Simulation summary

Mo((CH3)3CN)2(N(CH3)2)2 adsorbed on Mo(110) precovered with 4.6 CN per nm² (surface cell area 1.75 nm²) was studied in rev-vdW-DF2 (remark: the surface itself rearranges; the layer rearranges into a higher form than its reference, and a lower one may exist), where its minimum Mo-Mo bond length between adsorbate and surface equals 2.67 angstrom, its minimum adsorbate–surface N–Mo distance equals 1.96 angstrom, its minimum adsorbate–surface C–Mo distance equals 2.67 angstrom, its longest intra-adsorbate C-C bond length equals 1.55 angstrom, its largest Mo-N bond length inside the adsorbate equals 2.19 angstrom and its largest C-N bond length inside the adsorbate equals 1.50 angstrom.
Within rev-vdW-DF2, Mo(NH)F2 adsorbed on Mo/N-terminated β-Mo2N(001) is found to have a minimum Mo-Mo bond length between adsorbate and surface of 2.71 angstrom, a minimum adsorbate–surface F–Mo distance of 2.07 angstrom, a minimum adsorbate–surface N–Mo distance of 2.02 angstrom, a largest Mo-F bond length inside the adsorbate of 2.09 angstrom, a Mo-N bond length of the adsorbed species of 1.86 angstrom and a N-H bond length of the adsorbed species of 1.02 angstrom.